DFT results

Task: estimate the harmonic transition-state theory on r2SCAN+rVV10//rev-vdW-DF2 result for the reaction Ru(cymene)(chd)* → Ru(cyclo[C(C(CH3)2)CHCHC(CH3)CHCH])(chd)* + H* on Ru(0001) precovered with 5.0 O per nm² (1.59 nm² cell, chd: 1,3-cyclohexadiene, cymene: p-cymene) (remark: the same calculation in rev-vdW-DF2 missed its lab check on clean surfaces' barriers; may be too fast, as any rise to the separated fragments isn't counted).
Answer: log10 kf(200 °C) in s⁻¹ 10.1, log10 kf(300 °C) in s⁻¹ 10.5 and log10 kf(400 °C) in s⁻¹ 10.9

Task: estimate the harmonic transition-state theory on optB88-vdW//rev-vdW-DF2 result for the reaction MoCp2Cl2* → Mo(cyclo[CCHCHCHCH])CpCl2* + H* on Mo(110) precovered with 9.1 CO per nm² (1.75 nm² cell) (remark: the same calculation in rev-vdW-DF2 missed its lab check on clean surfaces' barriers; an adsorbed state may be short-lived; may be too fast, as any rise to the separated fragments isn't counted).
Answer: log10 kf(200 °C) in s⁻¹ 0.1, log10 kf(300 °C) in s⁻¹ 2.2 and log10 kf(400 °C) in s⁻¹ 3.8

Task: estimate the harmonic transition-state theory on rev-vdW-DF2 result for the dissociation of adsorbed CH₃NCH₂ to adsorbed CH₃NCH and H on Sc/Si-terminated ScSi(010) (unit cell with c < a < b) (remark: this method missed its lab check on barriers).
Answer: log10 kf(200 °C) in s⁻¹ 6.8, log10 kf(300 °C) in s⁻¹ 8.0, log10 kf(400 °C) in s⁻¹ 8.8, log10 of the reverse reaction rate per site in s⁻¹ at unit coverages and 300 °C 7.3 and log10 of the reaction probability per gas-surface collision at 300 °C 0.0

Q: What does harmonic transition-state theory on rev-vdW-DF2 give for the surface reaction RuCl₄* + AlCl₃* ⟶ AlCl₄* + RuCl₃* on the Al/Ru-terminated RuAl(110) slab (remark: this method missed its lab check on barriers; close to its periodic image, so may depend on the cell's size; only an estimate, as no saddle converged; further bonds break past the saddle)?
A: The base-10 logarithm of the per-site forward rate constant in s⁻¹ at 200 °C and unit coverages is 4.5, the base-10 logarithm of the per-site forward rate constant in s⁻¹ at 300 °C and unit coverages is 6.2, the base-10 logarithm of the per-site forward rate constant in s⁻¹ at 400 °C and unit coverages is 7.4 and the log10 of the reverse reaction rate per site in s⁻¹ at unit coverages and 300 °C is 13.1.

Q: What does harmonic transition-state theory on optB88-vdW//rev-vdW-DF2 give for the reaction Mo(N(CH3)2)4* + H* → Mo(N(CH3)2)3* + HN(CH3)2* on Si-terminated Mo5Si3(110) (remark: the same calculation in rev-vdW-DF2 missed its lab check on barriers; a lower path, on which other bonds change too, may exist; a much lower path may exist)?
A: The base-10 logarithm of the per-site forward rate constant in s⁻¹ at 200 °C and unit coverages is -12.4, the base-10 logarithm of the per-site forward rate constant in s⁻¹ at 300 °C and unit coverages is -8.4, the base-10 logarithm of the per-site forward rate constant in s⁻¹ at 400 °C and unit coverages is -5.6 and the log10 of the reverse reaction rate per site in s⁻¹ at unit coverages and 300 °C is -12.8.

Q: What does harmonic transition-state theory on rev-vdW-DF2 give for the reaction SiBrI3* → SiI3* + Br* on Si-terminated C49-TiSi2(021) (axes a < c < b) (remark: this method missed its lab check on barriers; a lower path, on which other bonds change too, may exist; further bonds break past the saddle)?
A: The log10 kf(200 °C) in s⁻¹ is 8.1, the log10 kf(300 °C) in s⁻¹ is 9.0, the log10 kf(400 °C) in s⁻¹ is 9.5 and the log10 of the reaction probability per gas-surface collision at 300 °C is -3.6.

Task: estimate the harmonic transition-state theory on optB88-vdW//rev-vdW-DF2 result for the reaction Rh(hfac)(CO)2* → Rh(CO)2* + hfac* on Rh(111) precovered with 0.6 hfac per nm² (1.57 nm² cell, hfac: hexafluoroacetylacetonate) (remark: the same calculation in rev-vdW-DF2 missed its lab check on clean surfaces' barriers; the saddle is mainly another motion than the bond's breaking; may be too fast, as any rise to the separated fragments isn't counted).
Answer: log10 kf(200 °C) in s⁻¹ 4.1, log10 kf(300 °C) in s⁻¹ 5.7, log10 kf(400 °C) in s⁻¹ 6.8 and log10(reaction probability per collision from the gas) at 300 °C, site blocking by the layer ignored 0.0

Task: estimate the harmonic transition-state theory on optB88-vdW//rev-vdW-DF2 result for the reaction AlH(N(CH3)3)* → Al(N(CH3)3)* + H* on Al/Cu-terminated θ-CuAl2(101) (remark: the same calculation in rev-vdW-DF2 missed its lab check on barriers).
Answer: log10 kf(200 °C) in s⁻¹ 10.2, log10 kf(300 °C) in s⁻¹ 10.7, log10 kf(400 °C) in s⁻¹ 11.1 and log10 of the reverse reaction rate per site in s⁻¹ at unit coverages and 300 °C 9.1

Q: What does harmonic transition-state theory on rev-vdW-DF2 give for the conversion of adsorbed 1,5-cyclooctadiene into cyclo[CCH₂CH₂CHCHCH₂CH₂CH]* and H* on Ir(100) (cod: 1,5-cyclooctadiene) (remark: this method missed its lab check on barriers)?
A: The log10 kf(200 °C) in s⁻¹ is 9.2, the log10 kf(300 °C) in s⁻¹ is 9.9, the log10 kf(400 °C) in s⁻¹ is 10.5, the log10 of the reverse reaction rate per site in s⁻¹ at unit coverages and 300 °C is 6.5 and the log10 of the reaction probability per gas-surface collision at 300 °C is 0.0.

Task: estimate the harmonic transition-state theory on r2SCAN+rVV10//rev-vdW-DF2 result for the reaction Al(iPr-amd)* → Al* + iPr-amd* on Al/Cu-terminated η2-CuAl(001) (axes b < c < a) (iPr-amd: N,N'-diisopropylacetamidinate) (remark: the same calculation in rev-vdW-DF2 missed its lab check on barriers).
Answer: log10 kf(200 °C) in s⁻¹ 4.1, log10 kf(300 °C) in s⁻¹ 5.6, log10 kf(400 °C) in s⁻¹ 6.6 and log10 of the reverse reaction rate per site in s⁻¹ at unit coverages and 300 °C 2.6

Task: estimate the harmonic transition-state theory on r2SCAN+rVV10//rev-vdW-DF2 result for CN(ads) → C(ads) + N(ads) over Al-terminated NiAl (100) (remark: the same calculation in rev-vdW-DF2 missed its lab check on barriers).
Answer: log10 kf(200 °C) in s⁻¹ -5.0, log10 kf(300 °C) in s⁻¹ -1.8, log10 kf(400 °C) in s⁻¹ 0.4 and log10 of the reverse reaction rate per site in s⁻¹ at unit coverages and 300 °C -13.9

Task: estimate the harmonic transition-state theory on r2SCAN+rVV10//rev-vdW-DF2 result for the reaction Cu(hfac)(cod)* + O* → Cu(hfac)* + cyclo[CH(O)CH2CH2CHCHCH2CH2CH]* on Cu(111) (cod: 1,5-cyclooctadiene, hfac: hexafluoroacetylacetonate) (remark: the same calculation in rev-vdW-DF2 missed its lab check on barriers; the saddle is only one stage's, and another may be higher; the barrier may be far too high, as the path may not begin at the reactant's lowest pose; DFT didn't follow the whole path).
Answer: base-10 logarithm of the per-site forward rate constant in s⁻¹ at 200 °C and unit coverages 3.5, base-10 logarithm of the per-site forward rate constant in s⁻¹ at 300 °C and unit coverages 5.0, base-10 logarithm of the per-site forward rate constant in s⁻¹ at 400 °C and unit coverages 6.0 and log10 of the reverse reaction rate per site in s⁻¹ at unit coverages and 300 °C 6.8

Task: estimate the harmonic transition-state theory on optB88-vdW//rev-vdW-DF2 result for the reaction Mo(N(CH3)2)3* → Mo(N(CH3)2)2* + N(CH3)2* on Mo/Si-terminated tetragonal MoSi2(110) (remark: the same calculation in rev-vdW-DF2 missed its lab check on barriers).
Answer: log10 kf(200 °C) in s⁻¹ 3.0, log10 kf(300 °C) in s⁻¹ 4.6, log10 kf(400 °C) in s⁻¹ 5.7 and log10 of the reverse reaction rate per site in s⁻¹ at unit coverages and 300 °C 4.2

Q: What does harmonic transition-state theory on optB88-vdW//rev-vdW-DF2 give for the reaction CHCHC(C)CHCH* → CHCHCCHCH* + C* on Si-terminated HfSi(210) (axes b < c < a) (remark: the same calculation in rev-vdW-DF2 missed its lab check on barriers; the surface itself rearranges)?
A: The log10 kf(200 °C) in s⁻¹ is 5.3, the log10 kf(300 °C) in s⁻¹ is 6.7, the log10 kf(400 °C) in s⁻¹ is 7.7 and the log10 of the reverse reaction rate per site in s⁻¹ at unit coverages and 300 °C is 6.5.

Q: What does harmonic transition-state theory on optB88-vdW//rev-vdW-DF2 give for the surface step SiH₃N(C(CH₃)(NCH₃))(CH₃)* → Me-amd* + SiH₃* on the Ni/Si-terminated NiSi(010) surface (axes b < a < c) (Me-amd: N,N'-dimethylacetamidinate) (remark: the same calculation in rev-vdW-DF2 missed its lab check on barriers; it probably has a faster way to split)?
A: The log10 kf(200 °C) in s⁻¹ is 8.4, the log10 kf(300 °C) in s⁻¹ is 9.1, the log10 kf(400 °C) in s⁻¹ is 9.7 and the log10 of the reaction probability per gas-surface collision at 300 °C is 0.0.

Q: What does harmonic transition-state theory on RPBE//rev-vdW-DF2 give for Cl transfer from adsorbed CpZrCl3 to adsorbed Al(CH₃)₂, giving CpZrCl2* + Al(CH₃)₂Cl*, on Al-terminated D0₂₃ ZrAl₃(110) (remark: the barrier may be too low, as DFT didn't follow the whole path)?
A: The base-10 logarithm of the per-site forward rate constant in s⁻¹ at 200 °C and unit coverages is 9.4, the base-10 logarithm of the per-site forward rate constant in s⁻¹ at 300 °C and unit coverages is 9.9, the base-10 logarithm of the per-site forward rate constant in s⁻¹ at 400 °C and unit coverages is 10.2 and the log10 of the reverse reaction rate per site in s⁻¹ at unit coverages and 300 °C is 4.9.

Q: What does harmonic transition-state theory on r2SCAN+rVV10//rev-vdW-DF2 give for the decomposition of IrF₆* to IrF₅* + F* over Al/Ir-terminated IrAl(110) in the presence of preadsorbed atomic hydrogen (7.8 atoms/nm²) (1.02 nm² cell) (remark: the same calculation in rev-vdW-DF2 missed its lab check on clean surfaces' barriers; the layer rearranges into a higher form than its reference, and a lower one may exist; an adsorbed state may be short-lived; may be too fast, as any rise to the separated fragments isn't counted)?
A: The log10 kf(200 °C) in s⁻¹ is 12.3, the log10 kf(300 °C) in s⁻¹ is 12.3 and the log10 kf(400 °C) in s⁻¹ is 12.3.

Q: What does harmonic transition-state theory on optB88-vdW//rev-vdW-DF2 give for Al(CH₃)F₂* → AlF₂* + CH₃* on Al-terminated Ni₂Al₃(10-11) (remark: the same calculation in rev-vdW-DF2 missed its lab check on barriers)?
A: The log10 kf(200 °C) in s⁻¹ is 3.0, the log10 kf(300 °C) in s⁻¹ is 4.6, the log10 kf(400 °C) in s⁻¹ is 5.8, the log10 of the reverse reaction rate per site in s⁻¹ at unit coverages and 300 °C is 7.4 and the log10 of the reaction probability per gas-surface collision at 300 °C is 0.0.

Task: estimate the harmonic transition-state theory on RPBE//rev-vdW-DF2 result for Si₂H₆(ads) → SiH₃SiH₂(ads) + H(ads) on Ni-terminated δ-Ni₂Si(100) (axes b < a < c), Cl-precovered at 5.7 nm⁻² (1.05 nm² cell) (remark: the layer rearranges into a higher form than its reference, and a lower one may exist; it may split as it lands; the barrier may be too high, as the path starts above the reactants' lowest state; the saddle has no imaginary mode on a rigid slab).
Answer: log10 kf(200 °C) in s⁻¹ 3.6, log10 kf(300 °C) in s⁻¹ 5.0 and log10 kf(400 °C) in s⁻¹ 6.1

Q: What does harmonic transition-state theory on r2SCAN+rVV10//rev-vdW-DF2 give for the surface reaction HfHNF_ads → HfHN_ads + F_ads on HfN(100), Hf/N termination (remark: the same calculation in rev-vdW-DF2 missed its lab check on barriers)?
A: The log10 kf(200 °C) in s⁻¹ is 0.4, the log10 kf(300 °C) in s⁻¹ is 2.6, the log10 kf(400 °C) in s⁻¹ is 4.1 and the log10 of the reverse reaction rate per site in s⁻¹ at unit coverages and 300 °C is 5.7.

Q: What does harmonic transition-state theory on r2SCAN+rVV10//rev-vdW-DF2 give for the elementary step Pt(cyclo[CCHCHCHCH])(ads) → Pt(ads) + cyclo[CCHCHCHCH](ads) on the Pt(111) surface (remark: the same calculation in rev-vdW-DF2 missed its lab check on barriers; an adsorbate's ring lies on the surface, and has nearly left its metal; the saddle has no imaginary mode on a rigid slab)?
A: The log10 kf(200 °C) in s⁻¹ is 2.8, the log10 kf(300 °C) in s⁻¹ is 4.6 and the log10 kf(400 °C) in s⁻¹ is 5.9.

Task: estimate the harmonic transition-state theory on optB88-vdW//rev-vdW-DF2 result for CHCHCH* dissociation into C₂H₂* and CH* on Co(0001) (remark: the same calculation in rev-vdW-DF2 missed its lab check on barriers; the saddle has no imaginary mode on a rigid slab; DFT didn't follow the whole path).
Answer: log10 kf(200 °C) in s⁻¹ 5.9, log10 kf(300 °C) in s⁻¹ 7.2, log10 kf(400 °C) in s⁻¹ 8.1 and log10 of the reverse reaction rate per site in s⁻¹ at unit coverages and 300 °C 4.1

Task: estimate the harmonic transition-state theory on RPBE//rev-vdW-DF2 result for the surface reaction C₂H₄_ads → CH₂CH_ads + H_ads on Ti₅Si₃(0001), Si/Ti termination (remark: the program warned about an electronic state).
Answer: log10 kf(200 °C) in s⁻¹ 4.9, log10 kf(300 °C) in s⁻¹ 6.3, log10 kf(400 °C) in s⁻¹ 7.3, log10 of the reverse reaction rate per site in s⁻¹ at unit coverages and 300 °C -1.9 and log10 of the reaction probability per gas-surface collision at 300 °C -1.4

Q: What does harmonic transition-state theory on rev-vdW-DF2 give for the surface reaction Ni(CH₂CHCH₂)₂* → Ni(CH₂CHCH₂)(CH₂CHCH)* + H* on silicon-terminated NiSi₂(111) precovered with 2.6 N(CH₃)₂/nm² (1.15 nm² cell) (remark: this method missed its lab check on clean surfaces' barriers; may be too fast, as any rise to the separated fragments isn't counted)?
A: The log10 kf(200 °C) in s⁻¹ is 0.9, the log10 kf(300 °C) in s⁻¹ is 3.0, the log10 kf(400 °C) in s⁻¹ is 4.5 and the log10(reaction probability per collision from the gas) at 300 °C, site blocking by the layer ignored is 0.0.